Computed values

MgTiIrZn in F-43m | optB88-vdW | formation energy -0.51 eV per atom
RbGaTe2 in I4/mcm | rVV10 | formation energy -0.70 eV per atom
K2PdF3Cl in Amm2 | HISS | volume 20.5 Å³ per atom
RhCu2 in P-62m | MACE-MPA-0 (machine-learned potential) | bulk modulus 156 GPa
LiBSe2 in I-42d, at 4.5 GPa | BLYP (remark: without LO-TO splitting) | highest zone-center phonon frequency 588 cm⁻¹
BeAg2SnTe4 in I-42m | r²SCAN | volume 30.3 Å³ per atom
ZrTiSnTe6 in P3m1 | LDA | calculated band gap 0.00 eV
Sn2SiGeSe6 in P2_1 | r2SCAN+rVV10 | mean distance from Ge to its 4 nearest neighbours 2.373 Å | mean distance from Si to its 4 nearest neighbours 2.291 Å
BaCu2As2 in P4/nmm, +3.6% shear strain between [001] and [100] | rMS-RPBEl | density of states within about 0.2 eV of the Fermi level 0.380 states/eV per atom | energy relative to the unstrained cell 4.770 meV/atom | shear stress 2.125 GPa
AuInSn in P4/nmm | AM05 | volume 22.5 Å³ per atom
PdPtAgS3 in C2/m | GGA-PBEsol | bulk modulus 74 GPa
WTi2C2Si in P63/mmc | HSE (remark: without LO-TO splitting) | highest zone-center phonon frequency 663 cm⁻¹
Ta2VFe3 in R-3m | GGA-PBEsol | net magnetic moment 0.36 μB per atom
Zn2AsN3 in Cmc2_1 | GGA-PBEsol | mean electron effective mass 0.18 electron masses
fct FePt, +3% uniaxial strain along [100] | r²SCAN | lowest optical phonon at the zone centre (negative if imaginary) 159.3 cm⁻¹
WIr4Al3 in P4/mmm | PET-OMat-S (machine-learned potential) | formation energy -0.77 eV per atom
Y3NO3 in R-3m | r2SCAN+rVV10 | volume 15.6 Å³ per atom
InAsO4 in Cmmm | AFQMC | cohesive energy 4.259 eV/atom
LaSc3N4 in P4/mmm, on the lattice of YSc3N4 | r2SCAN-L | density of states within about 0.2 eV of the Fermi level 0.142 states/eV per atom
LiCaP in P63/mmc | HSE | calculated band gap 1.98 eV
K2PtTe2 in Cmc21 | r²SCAN | calculated smallest direct gap 1.620 eV
HfSi in Cmcm | rMS-RPBEl | density of states within about 0.2 eV of the Fermi level 0.249 states/eV per atom | mean Fermi velocity 5.501 10⁵ m/s
CrGa2Se4 in P-3m1 | PBEsol+DMFT | largest lasting moment of a d shell in the paramagnet 3.996 μB | largest instantaneous moment of a d shell 4.114 μB
NiCu3 in Pm-3m, on the lattice of NiPt3 | HSE (remark: doubtful) | lowest optical phonon at the zone centre (negative if imaginary) 117.9 cm⁻¹